## MoSiC2 (space group P63mc), point defect Al_Si, 1/8 substitution
DFT (PBE) results
density of states within about 0.4 eV of the Fermi level: 0.446 states/eV per atom

## Ta2WTiSi4 (space group Pmm2), neutral Ta vacancy (next to 6 Si, 2 Ta and 4 W), 32-atom cell
r2SCAN meta-GGA results
density of states within about 0.4 eV of the Fermi level: 0.500 states/eV per atom

## TaTi3Si4 (space group Pmmm), point defect W_Ti (site 2 of 3), 1/12 substitution
DFT (PBEsol) results
density of states within about 0.4 eV of the Fermi level: 0.577 states/eV per atom

## Si3CGe2 (space group I-4m2)
DFT (PBEsol) results
density of states within about 0.4 eV of the Fermi level: 0.131 states/eV per atom

## FeCo3PtNi3 (space group P-4m2)
PW91 results
density of states within about 0.4 eV of the Fermi level: 1.129 states/eV per atom
spin polarisation near the Fermi level: -47.25 %
largest spin moment on one atom: 2.638 μB

## W3MoSi8 (space group Cmmm)
DFT (PBE) results
density of states within about 0.4 eV of the Fermi level: 0.132 states/eV per atom

## ordered Hf0.75Ti0.25N (space group Cmmm)
r2SCAN meta-GGA results
density of states within about 0.4 eV of the Fermi level: 0.354 states/eV per atom

## ordered Mg2.5Zn0.5Al (space group Amm2)
r2SCAN meta-GGA results
density of states within about 0.4 eV of the Fermi level: 0.382 states/eV per atom

## Ag2CuSn (space group Pmm2), As substituting for Sn (site 1 of 2), 12.5% As
DFT (PBE) results
density of states within about 0.4 eV of the Fermi level: 0.289 states/eV per atom

## TiCoNi2Si2 (space group Pmc21), neutral Co vacancy, 24-atom cell
DFT (PBE) results
density of states within about 0.4 eV of the Fermi level: 0.740 states/eV per atom

## YCuZn2 (space group Fm-3m)
PW91 results
density of states within about 0.4 eV of the Fermi level: 0.361 states/eV per atom
highest zone-centre vibration of the computed cell: 235.5 cm⁻¹

## ordered Ta0.25Nb0.75C (space group P-6m2)
DFT (PBEsol) results
density of states within about 0.4 eV of the Fermi level: 0.394 states/eV per atom

## SrYTiB2O7 (space group R3)
revTPSS results
remark: doubtful
density of states within about 0.4 eV of the Fermi level: 0.230 states/eV per atom
spin polarisation near the Fermi level: 96.60 %

## SrPt2 (space group Fd-3m), Ta substituting for Sr, 1 in 8
DFT (PBEsol) results
density of states within about 0.4 eV of the Fermi level: 0.597 states/eV per atom

## rutile-type chromium(IV) oxide, neutral point defect H_i, 24-atom host supercell
DFT (PBEsol) results
density of states within about 0.4 eV of the Fermi level: 0.313 states/eV per atom
spin polarisation near the Fermi level: 96.40 %
net spin moment of the cell: 17 μB
largest spin moment on one atom: 2.193 μB

## RhPtO4 (space group Cmmm), Fe substituting for Pt, 1 in 4
DFT-LDA results
density of states within about 0.4 eV of the Fermi level: 0.628 states/eV per atom
spin polarisation near the Fermi level: 1.54 %
net spin moment of the cell: 1.586 μB
largest spin moment on one atom: 1.354 μB

## ordered Sn0.5Ge0.5 (space group P3m1)
MS2 results
density of states within about 0.4 eV of the Fermi level: 0.133 states/eV per atom

## WN (tungsten mononitride) (space group P63mc)
optB86b-vdW results
density of states within about 0.4 eV of the Fermi level: 0.683 states/eV per atom

## VSe (vanadium(II) selenide) (space group P63/mmc), (11-20) surface plane, film 3.6 angstroms in thickness
DFT (PBE) results
remark: not the ground state
density of states within about 0.4 eV of the Fermi level: 0.819 states/eV per atom
spin polarisation near the Fermi level: 43.22 %
largest spin moment on one atom: 2.876 μB

## La2Zn6Sn3 (space group P-62m)
DFT (PBEsol) results
density of states within about 0.4 eV of the Fermi level: 0.222 states/eV per atom

## Ag3Zn7 (space group P3m1), Sn substituting for Zn (site 6 of 7), 14.3% Sn
DFT (PBE) results
remark: doubtful
density of states within about 0.4 eV of the Fermi level: 0.275 states/eV per atom

## ordered Ta0.5Nb0.5C (space group P-6m2), point defect Hf_Nb, 11.1% Hf doping
DFT (PBE) results
density of states within about 0.4 eV of the Fermi level: 0.743 states/eV per atom

## ordered Si2.5Sn0.5C2 (space group P1)
BLYP results
density of states within about 0.4 eV of the Fermi level: 0.073 states/eV per atom

## B2 ZnAu (space group Pm-3m), neutral Zn-on-Au antisite, 32-atom cell
r2SCAN meta-GGA results
density of states within about 0.4 eV of the Fermi level: 0.222 states/eV per atom